{"formula": "amorphous GaZnO_x (Ga/Zn = 1/5)", "case": "Zn atom (bonded to 4 O; 3.61 Å from the defect) (the lower in coupling of 2 such) at an O vacancy holding one H (charge -1; as H on metal; the missing O was bonded to 4 Zn; nearest metals Zn at 1.9 Å, Zn at 2.0 Å, Zn at 2.1 Å, Zn at 2.2 Å and Zn at 3.4 Å)", "xc": "LAK on r2SCAN geometries", "remark": "such values missed their lab check; a learned potential made the glass; it may ionize in a larger cell; metals trap two of the electrons, and in HSE06 such forms are almost never as stable as charge +1", "QCC C_Q for Zn-67 [MHz]": 18.5}
{"formula": "amorphous mixed oxide of indium, gallium and zinc in the atomic proportions 5:1:3", "case": "Zn atom (neighbours O at 1.90, 1.91, 2.02 and 2.04 Å; nearest metal Zn at 2.86 Å; 2.56 Å from the defect) at interstitial H (charge +1; as a hydroxyl; nearest metals Zn at 2.3 Å, Zn at 2.4 Å, Zn at 2.6 Å, In at 2.8 Å and Zn at 3.0 Å)", "xc": "HSE06 on r2SCAN geometries", "remark": "such values missed their lab check; a learned potential made the glass", "QCC C_Q for Zn-67 [MHz]": -21.8, "electric field gradient asymmetry parameter": 0.59}
{"formula": "amorphous InZnO_x (In/Zn = 1/2)", "case": "Zn atom (bonded to 4 O; 3.38 Å from the defect) at an O vacancy holding one H (charge +1; as H on metal; the missing O was bonded to 4 Zn; nearest metals Zn at 1.8 Å, Zn at 1.8 Å, Zn at 2.0 Å, Zn at 2.4 Å and Zn at 3.1 Å)", "xc": "r²SCAN", "remark": "such values missed their lab check; a learned potential made the glass", "QCC C_Q for Zn-67 [MHz]": -5.9, "electric field gradient asymmetry parameter": 0.23}
{"formula": "amorphous In-Zn oxide (In:Zn = 1:3)", "case": "Zn atom (bonded to 4 O; 2.48 Å from the defect) at interstitial H (charge +1; as a hydroxyl; nearest metals Zn at 2.4 Å, In at 2.5 Å, Zn at 2.5 Å, In at 2.6 Å and Zn at 3.0 Å)", "xc": "LAK on r2SCAN geometries", "remark": "such values missed their lab check; a learned potential made the glass", "QCC C_Q for Zn-67 [MHz]": 18.4}
{"formula": "amorphous mixed oxide of indium, gallium and zinc in the atomic proportions 1:3:6", "case": "Zn atom (bonded to 4 O; 2.70 Å from the defect) at interstitial H (charge -1; as a hydroxyl; nearest metals Zn at 2.6 Å, Zn at 2.7 Å, Zn at 2.9 Å, Ga at 3.0 Å and In at 3.2 Å)", "xc": "r²SCAN", "remark": "such values missed their lab check; a learned potential made the glass; it may ionize in a larger cell; metals trap two of the electrons, and in HSE06 such forms are almost never as stable as charge +1", "QCC C_Q for Zn-67 [MHz]": -11.1, "electric field gradient asymmetry parameter": 0.38}
{"formula": "amorphous GaZnO_x (Ga/Zn = 1/2)", "case": "Zn atom (bonded to 4 O; 3.96 Å from the defect) at an O vacancy holding one H (charge -1; as H on metal; the missing O was bonded to 3 Ga; nearest metals Ga at 1.5 Å, Ga at 1.9 Å, Ga at 2.0 Å, Zn at 2.5 Å and Zn at 3.4 Å)", "xc": "LAK on r2SCAN geometries", "remark": "such values missed their lab check; a learned potential made the glass; it may ionize in a larger cell; metals trap two of the electrons, and in HSE06 such forms are almost never as stable as charge +1", "QCC C_Q for Zn-67 [MHz]": -24.4}
{"formula": "a-InGaZnO₄ at a low density of 4.75 g/cm³", "case": "Zn atom (bonded to 3 O; 3.60 Å from the defect) at an O vacancy with one H 3.0 Å away (charge -1; as H on metal; the missing O was bonded to 2 In and 1 Zn; the metals nearest to the vacant site are In at 1.4 Å, In at 2.4 Å, Zn at 2.6 Å, Ga at 3.1 Å and In at 3.7 Å)", "xc": "HSE06 on r2SCAN geometries", "remark": "such values missed their lab check; a learned potential made the glass; metals trap two of the electrons, and in HSE06 such forms are almost never as stable as charge +1", "QCC C_Q for Zn-67 [MHz]": 48.0}
{"formula": "amorphous In-Ga-Zn oxide (In:Ga:Zn = 1:3:2)", "case": "Zn atom (bonded to 4 O; 3.74 Å from the defect) at an O vacancy holding one H (charge -1; as H on metal; the missing O was bonded to 2 Ga and 1 Zn; nearest metals Ga at 1.5 Å, Ga at 1.7 Å, Zn at 2.3 Å, Ga at 3.2 Å and Ga at 3.3 Å)", "xc": "r²SCAN", "remark": "such values missed their lab check; a learned potential made the glass; metals trap two of the electrons, and in HSE06 such forms are almost never as stable as charge +1", "QCC C_Q for Zn-67 [MHz]": -32.4, "electric field gradient asymmetry parameter": 0.45}
{"formula": "amorphous InZnO_x (In/Zn = 1/5)", "case": "Zn atom (bonded to 4 O; 2.76 Å from the defect) at interstitial H (charge +1; as a hydroxyl; nearest metals Zn at 2.3 Å, Zn at 2.4 Å, Zn at 2.8 Å, Zn at 2.8 Å and Zn at 2.8 Å)", "xc": "LAK on r2SCAN geometries", "remark": "such values missed their lab check; a learned potential made the glass", "QCC C_Q for Zn-67 [MHz]": 24.4}
{"formula": "amorphous GaZnO_x (Ga/Zn = 2/1)", "case": "Zn atom (bonded to 4 O at 1.91 to 2.03 Å) (the lower in coupling of 2 such), melt-quench model no. 4, without defects", "xc": "LAK on r2SCAN geometries", "remark": "such values missed their lab check; a learned potential made the glass; the sign means little, as η is near 1", "QCC C_Q for Zn-67 [MHz]": -15.9}
{"formula": "amorphous In-Ga-Zn oxide (In:Ga:Zn = 2:3:1)", "case": "Zn atom (bonded to 3 O; to 4 O without the defect; 1.77 Å from the defect) at an O vacancy (charge 0; the missing O was bonded to 1 In, 1 Ga and 2 Zn; nearest metals Ga at 1.3 Å, Zn at 1.8 Å, Zn at 1.9 Å, In at 2.4 Å and In at 3.3 Å)", "xc": "LAK on r2SCAN geometries", "remark": "such values missed their lab check; a learned potential made the glass", "QCC C_Q for Zn-67 [MHz]": 12.4}
{"formula": "amorphous GaZnO_x (Ga/Zn = 1/1)", "case": "Zn atom (bonded to 4 O; 3.58 Å from the defect) at interstitial H (charge -1; as a hydroxyl; nearest metals Ga at 2.5 Å, Zn at 2.6 Å, Zn at 2.8 Å, Zn at 2.8 Å and Ga at 3.1 Å)", "xc": "HSE06 on r2SCAN geometries", "remark": "such values missed their lab check; a learned potential made the glass; metals trap two of the electrons; includes a lasting rearrangement of the glass", "QCC C_Q for Zn-67 [MHz]": 21.5}